{"compound": "LuBiO4", "space_group": "P2/c", "method": "DFT (LDA)", "theoretical min. direct gap [eV]": 0.589}
{"compound": "Ta2Nb2CN", "space_group": "P3m1", "system": "-2% biaxial strain in the (11-20) plane", "method": "DFT-r2SCAN", "cell volume per atom [Å³ per atom]": 13.4}
{"compound": "triclinic InB4PSbAs3", "space_group": "P1, No. 1", "method": "DFT-PBEsol", "average ε∞": 13.31, "direction-averaged n(0)": 3.649}
{"compound": "BaInGa3", "space_group": "I-4m2", "method": "DFT-r2SCAN", "wavenumber of the lowest-lying optical phonon at the Brillouin zone centre (negative if imaginary) [cm^-1]": 50.45}
{"compound": "tetragonal SnCdK2S4", "space_group": "I-42m, No. 121", "system": "at 4.5 GPa", "method": "DFT-r2SCAN", "wavenumber of the lowest-lying optical phonon at the Brillouin zone centre (negative if imaginary) [cm^-1]": 71.96, "average ε∞": 4.958, "direction-averaged n(0)": 2.227, "birefringence (ne − no)": 0.272}
{"compound": "cubic NiMn3", "space_group": "Pm-3m, No. 221", "method": "rMS-RPBEl", "remark": "doubtful", "cell volume per atom [Å³ per atom]": 10.4}
{"compound": "monoclinic Sr2CN2BrI", "space_group": "Cm, No. 8", "method": "DFT-r2SCAN", "electron effective mass m* [m_e]": 0.43}
{"compound": "tetragonal ZnHgSi2P4", "space_group": "I-4, No. 82", "method": "r²SCAN+D3(BJ)", "ΔEf [eV per atom]": -0.26}